Calculated properties

Crystal  System  Method  ⟨nHB⟩ donated to outer-shell waters  Mean number of hydrogen bonds donated to the solute by outer-shell water molecules
aqueous C6H20N4²⁺  singlet, protonated at amine N ×2; ligand, in any protonation state: triethylenetetramine  B3LYP-D4/C-PCM with 12 explicit outer waters  2.7  1